According to HSE06 on r²SCAN geometries, an In atom (neighbours O at 2.11, 2.12, 2.17, 2.18, 2.24 and 2.51 Å; nearest metal Ga at 3.08 Å; 5.15 Å from the defect) at an O vacancy holding one H (charge 0; as H on metal; the missing O was bonded to 2 Ga and 1 Zn; nearest metals Zn at 1.8 Å, Ga at 1.9 Å, Ga at 1.9 Å, Zn at 3.2 Å and In at 3.3 Å) in amorphous InGaZnO4 (remark: not checked against measurements; a learned potential made the glass; it may ionize in a larger cell; this method's Ga and In couplings were 30 to 70% too small in two measured radicals; the isotropic part lacks core polarization; this form is never the stable one in HSE06) has an isotropic ¹¹⁵In HFCC of 207 MHz, a smallest-magnitude principal value of the ¹¹⁵In hyperfine tensor of 203 MHz, a middle eigenvalue of the In-115 hyperfine matrix (ordered by magnitude) of 203 MHz and a ¹¹⁵In hyperfine coupling tensor principal component (largest in magnitude) of 216 MHz.